Compound & Symmetry & Method & Remark & Result \\
\hline
SrLaFeO$_{4}$ & I4mm, No. 107 & r2SCAN+U & has imaginary modes & lowest phonon frequency ω$_{min}$ (imaginary shown as negative) -73 cm^-1; maximum phonon wavenumber 739 cm^-1; frequency of the highest longitudinal optical (LO) mode at the Γ point 692 cm^-1 \\
Ag$_{2}$NiF$_{5}$ & Pbam, No. 55 & r2SCAN+U & has imaginary modes & lowest phonon frequency ω$_{min}$ (imaginary shown as negative) -47 cm^-1 \\
Cs$_{3}$Zn$_{2}$PaO$_{6}$ & P$\bar{3}$m1, No. 164 & DFT (r2SCAN) & has imaginary modes & lowest phonon frequency ω$_{min}$ (imaginary shown as negative) -16 cm^-1; maximum phonon wavenumber 749 cm^-1 \\
Ba$_{3}$Y$_{2}$OsO$_{9}$ & P$\bar{3}$m1, No. 164 & DFT (r2SCAN) & has imaginary modes & lowest phonon frequency ω$_{min}$ (imaginary shown as negative) -107 cm^-1 \\
SrPdS$_{2}$ & Cmcm, No. 63 & DFT (r2SCAN) & has imaginary modes & lowest phonon frequency ω$_{min}$ (imaginary shown as negative) -21 cm^-1; maximum phonon wavenumber 339 cm^-1 \\
Gd$_{2}$V$_{2}$O$_{7}$ & Fd$\bar{3}$m, No. 227 & r2SCAN+U & has imaginary modes & lowest phonon frequency ω$_{min}$ (imaginary shown as negative) -324 cm^-1 \\
SrBiTeO$_{6}$ & P$\bar{3}$1c, No. 163 & DFT (r2SCAN) & has imaginary modes & lowest phonon frequency ω$_{min}$ (imaginary shown as negative) -75 cm^-1 \\
CaZrO$_{3}$ & Cmcm, No. 63 & DFT (r2SCAN) & has imaginary modes & lowest phonon frequency ω$_{min}$ (imaginary shown as negative) -107 cm^-1; maximum phonon wavenumber 796 cm^-1 \\
Rb$_{2}$CuCl$_{4}$·2H$_{2}$O & P4$_{2}$/mnm, No. 136 & DFT (r2SCAN) & has imaginary modes & lowest phonon frequency ω$_{min}$ (imaginary shown as negative) -44 cm^-1; maximum phonon wavenumber 3438 cm^-1; frequency of the highest longitudinal optical (LO) mode at the Γ point 3438 cm^-1 \\
Ba$_{3}$GeO$_{5}$ & R3m, No. 160 & DFT (r2SCAN) & has imaginary modes & lowest phonon frequency ω$_{min}$ (imaginary shown as negative) -36 cm^-1; maximum phonon wavenumber 748 cm^-1; frequency of the highest longitudinal optical (LO) mode at the Γ point 748 cm^-1 \\
CsRbPtTe$_{2}$ & Imm2, No. 44 & r2SCAN+rVV10 & has imaginary modes & lowest phonon frequency ω$_{min}$ (imaginary shown as negative) -7 cm^-1; maximum phonon wavenumber 185 cm^-1; frequency of the highest longitudinal optical (LO) mode at the Γ point 185 cm^-1 \\
SiSe & Imma, No. 74 & r2SCAN+rVV10 & has imaginary modes & lowest phonon frequency ω$_{min}$ (imaginary shown as negative) -62 cm^-1 \\
CuMoTeO$_{6}$ & P$\bar{4}$2$_{1}$m, No. 113 & r2SCAN+rVV10 & has imaginary modes & lowest phonon frequency ω$_{min}$ (imaginary shown as negative) -95 cm^-1; maximum phonon wavenumber 977 cm^-1; frequency of the highest longitudinal optical (LO) mode at the Γ point 975 cm^-1 \\
CaHfSe$_{3}$ & P6$_{3}$/mmc, No. 194 & r2SCAN+rVV10 & has imaginary modes & lowest phonon frequency ω$_{min}$ (imaginary shown as negative) -100 cm^-1 \\
BaTeS$_{2}$ & Imm2, No. 44 & r2SCAN+rVV10 & has imaginary modes & lowest phonon frequency ω$_{min}$ (imaginary shown as negative) -14 cm^-1; maximum phonon wavenumber 358 cm^-1; frequency of the highest longitudinal optical (LO) mode at the Γ point 358 cm^-1 \\
TiO(SO$_{4}$) & Pnma, No. 62 & DFT (r2SCAN) & has imaginary modes & lowest phonon frequency ω$_{min}$ (imaginary shown as negative) -87 cm^-1; maximum phonon wavenumber 1284 cm^-1; frequency of the highest longitudinal optical (LO) mode at the Γ point 1283 cm^-1 \\
MgCo6Ge6 & P6/mmm & DFT (r2SCAN) & has imaginary modes & lowest phonon frequency ω$_{min}$ (imaginary shown as negative) -101 cm^-1; maximum phonon wavenumber 372 cm^-1 \\
chalcopyrite CaGeN$_{2}$ & - & DFT (r2SCAN) & has imaginary modes & lowest phonon frequency ω$_{min}$ (imaginary shown as negative) -39 cm^-1; maximum phonon wavenumber 822 cm^-1; frequency of the highest longitudinal optical (LO) mode at the Γ point 822 cm^-1 \\
Ag2IrF6 & C2/m & DFT (r2SCAN) & has imaginary modes & lowest phonon frequency ω$_{min}$ (imaginary shown as negative) -595 cm^-1 \\
SrNiRuO$_{6}$ & C2, No. 5 & r2SCAN+U & has imaginary modes & lowest phonon frequency ω$_{min}$ (imaginary shown as negative) -35 cm^-1 \\
AgScF$_{5}$ & Immm, No. 71 & DFT (r2SCAN) & has imaginary modes & lowest phonon frequency ω$_{min}$ (imaginary shown as negative) -162 cm^-1; maximum phonon wavenumber 652 cm^-1; frequency of the highest longitudinal optical (LO) mode at the Γ point 652 cm^-1 \\
InAlTe$_{2}$ & I4/mcm, No. 140 & r2SCAN+rVV10 & has imaginary modes & lowest phonon frequency ω$_{min}$ (imaginary shown as negative) -33 cm^-1 \\
Sr$_{3}$FeSbO$_{7}$ & I4mm, No. 107 & r2SCAN+U & has imaginary modes & lowest phonon frequency ω$_{min}$ (imaginary shown as negative) -104 cm^-1; maximum phonon wavenumber 850 cm^-1; frequency of the highest longitudinal optical (LO) mode at the Γ point 790 cm^-1 \\
Ba3Ta2O8 & R-3m & DFT (r2SCAN) & has imaginary modes & lowest phonon frequency ω$_{min}$ (imaginary shown as negative) -47 cm^-1; maximum phonon wavenumber 886 cm^-1; frequency of the highest longitudinal optical (LO) mode at the Γ point 886 cm^-1 \\
MnV$_{2}$SbO$_{8}$ & Cmmm, No. 65 & r2SCAN+U & has imaginary modes & lowest phonon frequency ω$_{min}$ (imaginary shown as negative) -141 cm^-1; maximum phonon wavenumber 800 cm^-1 \\
Ce(HPO3)2 & P-3m1 & r2SCAN+rVV10 & has imaginary modes & lowest phonon frequency ω$_{min}$ (imaginary shown as negative) -54 cm^-1; maximum phonon wavenumber 2495 cm^-1; frequency of the highest longitudinal optical (LO) mode at the Γ point 2495 cm^-1 \\
Y$_{2}$MnCrO$_{6}$ & P2$_{1}$/c, No. 14 & r2SCAN+U & has imaginary modes & lowest phonon frequency ω$_{min}$ (imaginary shown as negative) -36 cm^-1; maximum phonon wavenumber 706 cm^-1; frequency of the highest longitudinal optical (LO) mode at the Γ point 695 cm^-1 \\
Ba$_{2}$AgInO$_{4}$ & P4/mmm, No. 123 & DFT (r2SCAN) & has imaginary modes & lowest phonon frequency ω$_{min}$ (imaginary shown as negative) -40 cm^-1; maximum phonon wavenumber 741 cm^-1; frequency of the highest longitudinal optical (LO) mode at the Γ point 691 cm^-1 \\
Sr$_{3}$Cr$_{2}$MoO$_{9}$ & P$\bar{3}$m1, No. 164 & r2SCAN+U & has imaginary modes & lowest phonon frequency ω$_{min}$ (imaginary shown as negative) -62 cm^-1; maximum phonon wavenumber 819 cm^-1 \\
SrDy$_{2}$Al$_{2}$O$_{7}$ & I4/mmm, No. 139 & DFT (r2SCAN) & has imaginary modes & lowest phonon frequency ω$_{min}$ (imaginary shown as negative) -108 cm^-1; maximum phonon wavenumber 820 cm^-1; frequency of the highest longitudinal optical (LO) mode at the Γ point 808 cm^-1 \\
IrGa$_{3}$ & P4$_{2}$/mnm, No. 136 & DFT (r2SCAN) & has imaginary modes & lowest phonon frequency ω$_{min}$ (imaginary shown as negative) -36 cm^-1 \\
AlTiVO$_{6}$ & P4$_{2}$nm, No. 102 & DFT (r2SCAN) & has imaginary modes & lowest phonon frequency ω$_{min}$ (imaginary shown as negative) -196 cm^-1; maximum phonon wavenumber 839 cm^-1 \\